Simulation summary

a free-standing (011) film of 12 cation layers cut from antipolar orthorhombic (Pbca) ZrO2 (indexed on a 10.1 × 5.3 × 5.1 Å cell, bare) was studied in one-shot HSE06 on r²SCAN+rVV10 orbitals and geometries (remark: not checked against measurements; the k-mesh can miss a band edge), where its electron affinity measured from the bulk EC to the mean of the two surface vacuum levels equals 2.02 eV.
The reaction MoOCl4 → MoOCl3* + Cl* on a-SiO₂ in the dried state (surface concentration of free OH: 1.4/nm²) with Si sites that are strained and exposed (A = 1.45 nm² per cell) was studied in HSE06-D3(BJ)//r²SCAN+rVV10 (remark: not checked against measurements; one patch of a glass that a learned potential made; the slab has a lower form), where its reaction energy from the separated reactants to the adsorbed products equals -3.27 eV.
Within RPBE on r²SCAN geometries, interstitial Si in MoN (Pnma) (remark: not checked against measurements; the perfect host can distort, which makes this less sure) is found to have a solution energy of Si relative to bulk Si of 6.13 eV.
Within CCSD(T)//ωB97X-D3(BJ), the gas-phase dissociation Zn(NMe2) → Zn + NMe2 (remark: not checked against measurements) is found to have a D_0 of 0.52 eV.
one Na atom on a free-standing InSe monolayer missing one Se atom from its upper face (adsorbed state for incidence from below) was studied in r²SCAN+rVV10 (remark: this method missed its lab check), where its signed height from the midplane of the layer, positive above equals -4.45 angstrom.
C₂H₄ adsorbate on Si(111) with a complete Si–CH₃ termination layer (molecularly adsorbed at 0.87 per nm²) was studied in RPBE-D3//r²SCAN+rVV10 (remark: not checked against measurements; at best metastable, as a reacted form is lower in r2SCAN+rVV10), where its binding energy to the surface (negative if bound) equals -0.15 eV.
Within LAK on r²SCAN geometries, an In atom (bonded to 5 O; 2.78 Å from the defect) at interstitial H (charge -1; as H on metal; nearest metals Zn at 1.7 Å, In at 1.8 Å, Zn at 2.8 Å, In at 2.8 Å and Ga at 2.9 Å) in amorphous InGaZnO4 (remark: such values missed their lab check, which had only other elements; a learned potential made the glass; usually not the lowest form at this charge) is found to have a ¹¹⁵In NQCC (C_Q) of 244 MHz.
Within ωB97M-V/C-PCM//B3LYP-D4, F⁻-promoted Si–O bond hydrolysis of the SiO₂ cluster model SiF₃-OSiH₃ in water (3 added explicit waters, c(etchant) = 1 mol/L, associative path instead of the lowest path located) (remark: this method missed its lab check; rough, as a constrained structure stands in for a saddle) is found to have a Gibbs free energy of activation ΔG‡ at 25 °C for the greatest climb from the reactants or any previously reached minimum of 73.3 kJ/mol.
The reaction Hacac → C5H7O2* + H* (by C-H scission; Hacac = acetylacetone (enol)) on bare W(110) (1.13 nm² cell) was studied in RPBE//r²SCAN+rVV10 (remark: not checked against measurements), where its reaction energy from the separated reactants to the adsorbed products, with the surface annealed equals -1.22 eV.
polar orthorhombic (Pca21) ZrO2 with Y on 6.25% of the cation sites and F on 3.12% of the anion sites (stress-free, one quasi-random Zr30Y2O62F2 cell, single domain, axis 1 the long one and 3 along the polarization as counted from fluorite) was studied in PBEsol (remark: not checked against measurements), where its piezoelectric coefficient d33 equals -2.3 pm/V, its piezoelectric coefficient d31 equals -2.2 pm/V, its piezoelectric coefficient d32 equals -3.0 pm/V, its piezoelectric coefficient d15 equals -3.2 pm/V, its piezoelectric coefficient d24 equals 9.4 pm/V and its effective d33,f of a film clamped by its substrate, along c equals -4.08 pm/V.
Al/Ir-terminated IrAl(110) with one Ir atom 0.3 Å below the surface replaced by W was studied in RPBE on rescaled rev-vdW-DF2 geometries (remark: the same calculation in rev-vdW-DF2 missed its lab check on pure metals), where its substitutional energy of W at the Ir site (μ_W and μ_Ir from the pure solids) equals 2.49 eV and its segregation energy E_seg with respect to the same type of site at a depth of 4.4 Å (negative if this site is favoured) equals -0.46 eV.
the isolated neutral Cr–Pb diatomic system (collision: head-on, energy: CM frame, electronic state: lowest found) was studied in scalar-relativistic CCSD(T) (remark: not checked against measurements; lacks spin-orbit coupling, which matters here), where its distance of closest approach at 1 eV equals 2.090 angstrom, its distance of closest approach at 3 eV equals 1.940 angstrom, its distance of closest approach at 10 eV equals 1.707 angstrom, its distance of closest approach at 30 eV equals 1.458 angstrom and its distance of closest approach at 100 eV equals 1.163 angstrom.
Hf,C-codoped wurtzite AlN with 2.08% of the cation sites occupied by Hf and 2.08% of the anion sites by C (zero external stress, random alloy modelled by one Al₄₇HfCN₄₇ SQS) was studied in HSE06, where its ε11^S (static, ⊥ c) equals 7.92 and its κ33 (static, fixed strain) equals 10.15.
An O atom (bonded to 3 Ga; 1.79 Å from the defect) at interstitial H (charge -1; as a hydroxyl; nearest metals Zn at 2.3 Å, Zn at 2.4 Å, Ga at 2.5 Å, Ga at 2.6 Å and In at 2.6 Å) in amorphous indium gallium zinc oxide with an atomic ratio of In:Ga:Zn = 3:1:1 was studied in r²SCAN (remark: not checked against measurements; a learned potential made the glass; it may ionize in a larger cell; metals trap two of the electrons, and in HSE06 such forms are almost never as stable as charge +1; without the cell's charged background, about 0.2 eV higher per unit of positive charge; with the core hole its sign may differ), where its O 1s binding energy shift without final-state effects, relative to the O average in the defect-free film equals 0.74 eV and its ΔEB(O 1s, initial state) with respect to the same site in the defect-free cell equals 0.04 eV.
the isolated neutral S–Co diatomic system (lowest electronic state found, relative to the separated-atom limit) was studied in scalar-relativistic MP2 (remark: not checked against measurements), where its two-body interaction energy at 0.2 Å separation equals 8242.8 eV, its two-body interaction energy at 0.25 Å separation equals 5187.6 eV, its two-body interaction energy at 0.3 Å separation equals 3389.3 eV, its two-body interaction energy at 0.4 Å separation equals 1591.3 eV, its two-body interaction energy at 0.45 Å separation equals 1135.7 eV and its two-body interaction energy at 0.5 Å separation equals 835.9 eV.
A Ga atom (with a share of the trapped electrons; neighbours O at 1.86, 1.88 and 1.97 Å; nearest metal Ga at 2.58 Å; 1.53 Å from the defect) at an O vacancy (charge 0; the missing O was bonded to 1 In and 2 Ga; nearest metals Ga at 1.5 Å, Ga at 1.6 Å, In at 2.3 Å, In at 3.5 Å and Ga at 3.6 Å) in amorphous In-Ga oxide (In:Ga = 1:1) was studied in LAK on r²SCAN geometries (remark: such values missed their lab check; a learned potential made the glass; includes a lasting rearrangement of the glass), where its C_Q (e²qQ/h) of ⁷¹Ga equals 24.6 MHz and its electric field gradient asymmetry parameter equals 0.46.
the reaction Ru(CH2CHCHCH2)(PhEt)(g) + 16 CH3CH2OH(g) → Ru(s) + 16 CH3CHO(g) + 12 CH4(g) (PhEt: ethylbenzene) was studied in CCSD(T) with measured sublimation enthalpies, where its change in enthalpy on reaction, ΔH, at 298 K equals 0.37 eV.
A neutral S atom on N's site in H-covered GaN(0001)-2×2 with N adatoms (1.05 nm² cell) was studied in HSE06-D3(BJ)//r²SCAN+rVV10 (remark: r2SCAN+rVV10 missed its lab check; includes a rearrangement of the surface; may include the trapping of the dopant's carrier; the polar slab has an unscreened field), where its segregation energy from the sixth atomic layer to an adatom's place (negative if favourable) equals -2.00 eV and its ΔE_seg from layer 6 to layer 2, negative when the atom prefers layer 2 equals -3.14 eV.
oxygen vacancy (V_O) close to the interface between amorphous SiO₂ and amorphous InGaZnO₄ (model 2) (5.3 Å into the amorphous SiO2 from interface 2, total charge 0, reaction: Si-Si + H2 → Si-H + H-Si) was studied in r²SCAN+rVV10 (remark: one path at one site in one model; may include a change elsewhere in the stack; not checked against measurements), where its energy change from the isolated neutral site and gaseous H₂ to the initial state equals -0.12 eV, its TS energy referenced to the separated reactants, neutral site and gas-phase H₂ equals 1.42 eV and its energy change from the isolated neutral site and gaseous H₂ to the final state equals -2.09 eV.
an m-HfO₂ (110) slab in vacuum (P21/c, 8 cation layers) (3 H₂O adsorbed on each surface per 38 Å² cell) was studied in r²SCAN+rVV10 (remark: this method missed its lab check), where its surface energy per unit area (mean of both faces, relative to the crystal and free H2O at 0 K) equals -0.3 J/m² and its ΔE_ads per H₂O vs. the bare slab (exothermic if negative) equals -1.717 eV.
Within LAK + Boltzmann transport with a constant relaxation time, Ca₂In (Pnma, No. 62) (after r2SCAN structural relaxation, unit cell with b < a < c) (remark: the same calculation in r2SCAN missed its lab check on Hall coefficients for a constant mean free path) is found to have a low-field Hall coefficient R0 for H ∥ a at T = 295 K of -7.56 ×10⁻¹⁰ m³/C, a weak-field ordinary Hall coefficient at 295 K with the magnetic field along the b axis of -6.05 ×10⁻¹⁰ m³/C, an ordinary part of the weak-field Hall coefficient at 295 K for H//c (RH < 0 if electron-like) of -8.73 ×10⁻¹⁰ m³/C and an ordinary Hall effect (OHE) coefficient averaged over orientations at 295 K (weak field, negative for electrons) of -7.45 ×10⁻¹⁰ m³/C.
Within ωB97M-V/SMD//B3LYP-D4, the aqueous cleavage of the Si-O bond of Si(OH)2F-OSi(OH)3 (a cluster model of SiO2) by water (helped by acetic acid) (plus 3 explicit H2O, etchant conc. 1 M, proceeding associatively) (remark: this method missed its lab check) is found to have a Gibbs free energy of activation ΔG‡ at 25 °C for the greatest climb from the reactants or any previously reached minimum of 55.3 kJ/mol, a base-10 logarithm of the per-bond Eyring rate in s⁻¹ at 25 °C and an etchant concentration of 1 mol L⁻¹ of 3.1 and a per-bond log_10(k_TST/L mol⁻¹ s⁻¹) at 25 °C in the dilute limit of 3.2.
N on Si's site in beta-Si3N4 (P63/m) (net spin 1 μB at charge 0 and 0 μB at charge -1, in a metastable form at charge 0) was studied in r²SCAN (remark: such barriers missed their lab check, and real ones can be far lower), where its ΔEb for h⁺ capture (Marcus), initial charge state -1 equals 0.05 eV.
Within r²SCAN, interstitial H in rhombohedral LaAlO3 (R-3c) (charge +1, C1 symmetry, atom: the defect's H, with 1 O and 2 La as neighbours) is found to have an Einstein wavenumber ν̃_E in the stiffest direction with the remaining atoms held fixed of 3189 cm⁻¹, an Einstein wavenumber along the intermediate principal axis (all other atoms fixed) of 1142 cm⁻¹ and an Einstein wavenumber along the softest principal axis (all other atoms fixed) of 968 cm⁻¹.